Computed values

Crystal; Method; Remark; Result
palladium ditelluride/1L antimonene junction; r2SCAN+rVV10; -; "work of separation without relaxation 0.446 J/m2; sheet-to-surface distance 2.74 Å; work function Φ of the contact 4.806 eV; shift of the vacuum level caused by the 2D overlayer -0.452 eV"
cubic zirconium nitride (100)/tetragonal titanium hydride (112) interface; r2SCAN+rVV10; -; "separation work 1.86 J/m2; minimum atom–atom distance between film and substrate 2.23 Å; contact potential -1.19 eV"
P21/c As2Se3(010) on P63/mmc WSe2(0001); r2SCAN+rVV10 with HSE06 band edges; -; "E_v(film) - E_v(substrate) -0.48 eV; E_c(film) - E_c(substrate) 0.07 eV"
Ni₅Ga₃/β-Ga₂O₃(100) stack; r2SCAN with HSE06 band edges; this method failed its lab check; "electron barrier height 0.52 eV; hole barrier height 3.67 eV"
strontium fluoride (111)/iridium(111) interface; r2SCAN+rVV10; -; separation between the metal and substrate slabs 2.37 Å
PdBi₂/6H-SiC(000-1) stack; r2SCAN with HSE06 band edges; this method failed its lab check; "electron barrier height 1.03 eV; hole barrier height 1.88 eV"
indium tantalate (−111)/molybdenum(110) interface; r2SCAN+rVV10; this method failed a lab check: a work of adhesion's change between two substrates; "ideal work of separation (W_sep) 2.22 J/m2; work of adhesion (lesser of the work of separation and twice the metal surface energy) 2.22 J/m2; equilibrium contact angle 110 degrees"
calcium tungstate (112)/copper(001) interface; r2SCAN+rVV10; -; separation between the metal and substrate slabs 1.49 Å